Crystal  Symmetry  System  Functional  Remark  Result
InEt3 adsorbed on bare amorphous InGaZnO4  -  molecularly adsorbed at 0.86 per nm²  ωB97M-V//r2SCAN+rVV10  not checked against measurements; one small patch, and a learned potential made the glass; at best metastable, as a reacted form is lower in r2SCAN+rVV10  adsorption energy E_ads (negative = exothermic) -2.02 eV
OH-covered SiO2 (101) surface (α-cristobalite model) with 4.9 (Si-O)3Si-OH groups per nm²  -  etch step (*O)3Si(OH) + HCl(g) + H2O(g) → (*O)3SiCl + H2O(g) + H2O(g) (HCl replacing OH, with H2O as the proton's relay), 1.63 nm² surface cell  RPBE//r2SCAN+rVV10  r2SCAN+rVV10 missed its lab check on barriers; a higher saddle may lie on the way; the saddle covers only a later part of the step; the saddle covers only part of the step  transition-state energy relative to the adsorbed products 0.59 eV
exchange reaction BCl3(g) + Zn(C2H5)2(g) → BCl2CH2CH3(g) + Zn(C2H5)Cl(g)  -  -  ωB97X-D3(BJ)  -  ΔS‡(298 K, 1 bar) relative to separated reactants on the singlet surface -174.1 J/(mol K); ZPVE term in the enthalpy barrier for the singlet channel with respect to infinitely separated reactants 2.4 kJ/mol
amorphous In-Ga-Zn oxide (In:Ga:Zn = 4:2:3)  -  O atom (bonded to 2 In, 1 Ga and 1 Zn; 3.35 Å from the defect) at interstitial H (charge -1; as H on metal; nearest metals Zn at 1.7 Å, Zn at 1.8 Å, In at 2.4 Å, In at 3.2 Å and Ga at 3.2 Å)  r2SCAN  not checked against measurements; a learned potential made the glass; usually not the lowest form at this charge; includes a lasting rearrangement of the glass; without the cell's charged background, about 0.2 eV higher per unit of positive charge; with the core hole its sign may differ  ΔE_B(O 1s, initial state) with respect to the pristine-film O average 0.23 eV; O 1s BE shift (initial state only, same atom, defective minus pristine) 0.04 eV
bare monoclinic ZrO2(-111)  -  Cl atom (in Cl4Si2; bonded to Si; Cl-Si 2.03 Å; one of 2 alike) of reacted Si2Cl6 (split into Cl4Si2 (on O and Zr) and 2 × Cl (on Zr)), coverage 0.75 per nm²  PBEsol ΔSCF on r2SCAN+rVV10 geometries  not checked against measurements; other products may be lower  Cl 2p3/2 core-level shift (CLS) from the line of Cl bound to Si in gas-phase Si2Cl6 -1.04 eV
single Hf atom adsorbed on unsupported monolayer h-BN with an O-substituted B vacancy (3 rim sites occupied by O)  -  -  HSE06+rVV10 on r2SCAN+rVV10 geometries  the same calculation in r2SCAN+rVV10 missed its lab check  binding energy at the most stable site, relative to the free atom (positive = bound) 1.82 eV; transition-state energy for penetration relative to the free atom 0.36 eV; energy relative to an adatom on the pristine sheet at its deepest site -1.04 eV; energy at the through-sheet saddle point with respect to an adatom on the defect-free sheet 1.14 eV
gas-phase dissociative ionization e⁻ + Rh(hfac)(CO)2 → Rh(CO)2 + hfac⁺ (rearranged) + 2 e⁻  -  hfac: hexafluoroacetylacetonato  r2SCAN-D4//ωB97X-D3(BJ)  not checked against measurements  thermodynamic energy threshold E_thr at 0 K 14.56 eV
monoclinic P21/c HfO2 doped with 6.25% C on the cation sites  -  relaxed lattice parameters and positions (zero stress), one Hf30C2O64 SQS, no configurational averaging  LDA  not checked against measurements  smallest pseudocubic lattice constant 5.082 Å; intermediate edge length of the pseudocubic cell 5.098 Å; long-axis lattice parameter of the pseudocubic cell 5.242 Å
hydroxylated tetragonal SrTiO3(001), SrO-ended, with 3.3 OH that bridge two Sr and 3.3 lattice OH per nm²  -  etch step HBr(g) → Br (on 2 Sr) + H (on 1 O) (HBr splitting its H-Br bond, starting over Sr and O), 1.21 nm² surface cell  RPBE//r2SCAN+rVV10  not checked against measurements; the surface is metastable, as it has a lower form  energy of reaction, separated reactants to product -1.58 eV; ΔE of the same dissociation (separated reactants → most stable product found, not necessarily bonded as written) -1.57 eV
free-standing HfO2 slab (parent phase: antipolar orthorhombic Pbca, orientation: (100), cation layers: 6)  -  indices based on a 10.0 × 5.2 × 5.0 Å unit cell, -3% in-plane biaxial strain, no adsorbates  r2SCAN on r2SCAN+rVV10 geometries  not checked against measurements  bulk energy difference ΔE (equally strained parent crystal minus unstrained monoclinic P21/c) 144.5 meV per cation
trimethyl(pyrrolidino)silane adsorbed on 4H-SiC(0001), with one OH on each top Si atom  -  molecularly adsorbed at 1.02 per nm²  ωB97M-V//r2SCAN+rVV10  not checked against measurements; an idealized termination  adsorption energy E_ads (negative = exothermic) -0.76 eV
amorphous Ga-Zn-O with Ga:Zn = 1:1  -  O atom (neighbours Ga at 1.86 Å (which has 4 O), Ga at 1.86 Å (3 O), Zn at 2.00 Å (4 O); 2.9 Å from the defect) at an O vacancy (charge +1; the missing O was bonded to 2 Ga and 1 Zn; nearest metals Ga at 1.7 Å, Ga at 1.9 Å, Zn at 2.6 Å, Zn at 2.8 Å and Ga at 3.3 Å)  LAK on r2SCAN geometries  not checked against measurements; a learned potential made the glass; it may ionize in a larger cell; this form is never the stable one in HSE06  contact hyperfine parameter for O-17 -80.0 MHz; smallest-magnitude ¹⁷O A-tensor principal component -66.0 MHz; intermediate-magnitude principal value of the ¹⁷O hyperfine tensor -67.0 MHz; principal value of A(¹⁷O) with the largest magnitude -107 MHz
Ti–Ta pair (neutral atoms, isolated)  -  lowest state found, E(AB) − E(A) − E(B)  scalar-relativistic Hartree-Fock  not checked against measurements; lacks spin-orbit coupling, which matters here  interaction energy ΔE_int at 1.6 Å 9.408 eV; interaction energy ΔE_int at 1.8 Å 4.886 eV; interaction energy ΔE_int at 2 Å 2.852 eV
vapor-phase exchange reaction of NbI5 with SiH3N(CH3)2 yielding Nb(N(CH3)2)I4 and SiH3I  -  -  ωB97M-V//ωB97X-D3(BJ)  -  Eckart tunnelling correction κ for the highest-energy TS at 100 °C 1; Eckart tunnelling correction κ for the highest-energy TS at 200 °C 1; Eckart tunnelling correction κ for the highest-energy TS at 300 °C 1; Eckart tunnelling correction κ for the highest-energy TS at 400 °C 1
cluster of 3 Sn atoms on Cu(111)  -  minimum-energy configuration found, non-reacted with the surface  PBEsol  the same calculation in r2SCAN+rVV10 missed its lab check; the program warned about an electronic state  per-atom atomization energy of the supported cluster, to free atoms and the bare surface 4.01 eV
bixbyite indium(III) oxide  Ia-3  oxygen vacancy (V_O), charge +1, spin 1/2, about C1 symmetry, nucleus: In with 6 O at 2.17 to 2.28 Å, 3.36 Å from the atom with the most spin  HSE06  probably depends on the cell's size; the isotropic part lacks core polarization  isotropic part of the ¹¹⁵In hyperfine interaction 168 MHz; anisotropic ¹¹⁵In hyperfine interaction constant b (A∥ = a + 2b) 0.63 MHz
the gas-phase dissociative ionization e⁻ + SiMe2(NMe2)2 → SiMe(NMe2)2⁺ + CH3 + 2 e⁻  -  -  ωB97M-V//ωB97X-D3(BJ)  not checked against measurements  thermodynamic energy threshold E_thr at 0 K 9.02 eV
Ar–Ba pair (neutral atoms, isolated)  -  energies in the center-of-mass system, classical scattering by the repulsive branch of the lowest state identified  scalar-relativistic Hartree-Fock  not checked against measurements  momentum-transfer cross section at 100 eV 5.36 Å²; momentum-transfer cross section at 300 eV 3.06 Å²; momentum-transfer cross section at 1000 eV 1.46 Å²; momentum-transfer cross section at 3000 eV 0.706 Å²
InLa2Si2  Pbam  DFT-r2SCAN optimised structure, c_0 < a_0 < b_0  r2SCAN  -  average Fermi velocity 4.47 ×10⁵ m/s
surface reaction C2H6_ads → C2H5_ads + H_ads on RhAl(110), Al/Rh termination  -  -  r2SCAN+rVV10//rev-vdW-DF2  the same calculation in rev-vdW-DF2 missed its lab check  activation energy from the adsorbed reactant 0.78 eV; E_TS relative to the gas-phase reactant 0.48 eV
Co(0001) with 1 ML of H in fcc hollow sites  -  reaction BuSH → SBu* + H* (by S-H scission; BuSH = butanethiol), 0.84 nm² supercell  RPBE//r2SCAN+rVV10  not checked against measurements  energy of the adsorbed products relative to the separated reactants 1.63 eV
the gas-phase ligand exchange SiH3N(CH3)2 + Al(N(CH3)2)3 → SiH2(N(CH3)2)2 + AlH(N(CH3)2)2  -  -  r2SCAN-D4//ωB97X-D3(BJ)  not checked against measurements  enthalpy of reaction at 298 K 8.4 kJ/mol
Y,F-codoped t-HfO2 (P42/nmc) with 6.25% Y on the cation sublattice and 3.12% F on the anion sublattice  -  relaxed lattice parameters and positions (zero stress), one Hf30Y2O62F2 SQS, no configurational averaging  LDA  the same calculation in r2SCAN+rVV10 missed its lab check; the cell is held, and may deform if free  mean static dielectric constant at fixed strain 45.5; smallest principal component of the clamped static dielectric tensor 19.7; intermediate principal value of the clamped static dielectric tensor 56.8; largest principal static ε_r at constant strain 59.9
F⁻-mediated Si–Si scission of Si(SiH3)(SnH3)(OH)-SiH3 (a cluster representing SiGeSn) in aqueous medium  -  microsolvated by 3 extra waters, 1 mol/L etchant, associative route  LC-ωPBE-D3(BJ)/SMD//B3LYP-D4  this method missed its lab check  Gibbs free energy of the product complex relative to the separated reactants at 25 °C -33.1 kJ/mol